Calculated properties

Compound; Symmetry; Case; Functional; Remark; Common logarithm of the equilibrium pair formation constant at 100 °C (pairs over the product of unbound solutes, each normalised per host atom, at infinite dilution); Common logarithm of the equilibrium pair formation constant at 400 °C (pairs over the product of unbound solutes, each normalised per host atom, at infinite dilution)
Cu; Fm-3m; Al_Cu–Mn_Cu defect pair, 108-atom host supercell; r2SCAN; "not checked against measurements; only an order of magnitude, with no vibrational entropy"; 1.1; 0.9
Al; Fm-3m; F_Al–N_i pair (with F off-center), 108-atom host supercell; r2SCAN; "not checked against measurements; may include binding to the vacancy beside F; the interaction reaches far, so further shells and periodic images may matter; only an order of magnitude, with no vibrational entropy"; 5.7; 3.5